{"compound": "Ag1 Cu1 La2", "space_group": "R3m", "method": "HSE06", "computed band gap [eV]": 0.00}
{"compound": "Hf3 O2 S2 Sc1", "space_group": "P3m1", "method": "SevenNet-0 (machine-learned potential)", "remark": "doubtful: it relaxed to a cell whose proportions differ from the given one's by over 8%", "elastic constant C44 [GPa]": 52.09, "Poisson's ratio (Hill average)": 0.361, "longitudinal speed of sound in a polycrystal [km/s]": 4.896, "transverse speed of sound in a polycrystal [km/s]": 2.284, "elastic Debye temperature [K]": 316.4}
{"compound": "Cd1 In4 Mg1 O8", "space_group": "F4̄3m", "method": "HSE06", "remark": "doubtful: it includes the strain energy of another functional's geometry", "formation energy [eV/atom]": -1.75}
{"compound": "Ba1 Bi2 Mn2", "space_group": "I4/mmm", "system": "at 0.5 GPa", "method": "optB86b-vdW", "volume [Å³/atom]": 27.6}
{"compound": "Al2 Cu1 Ni1 Pt2 Ti2", "space_group": "P4̄m2", "method": "PBEsol", "volume [Å³/atom]": 13.9}
{"compound": "Al4 As3 B1 N1 P1", "space_group": "Cm", "method": "TASK", "hole mass (harmonic mean over directions) [m_e]": 0.460}
{"compound": "Ba3 In2 O5 Se1", "space_group": "P4/mmm", "method": "r2SCAN", "remark": "without LO-TO splitting", "highest zone-center phonon [cm-1]": 692}
{"compound": "La1 Nb2 O8 Y1", "space_group": "I4̄", "method": "r²SCAN+D3(BJ)-ATM", "formation energy [eV/atom]": -3.45}